We ran HSE06 on titanium incorporated on the silicon sublattice adjacent to a silicon-on-carbon antisite defect in 4H-silicon carbide (4H, charge state +3, S = 1/2, C(k) and Si(k) sites, approx. Cs symmetry) (remark: the ground state is unsure) and found that its combined contribution of all carbon atoms to the net spin magnetisation is 0.16 electrons, its combined contribution of all silicon atoms to the net spin magnetisation is 0.25 electrons and its combined contribution of all titanium atoms to the net spin magnetisation is 0.59 electrons.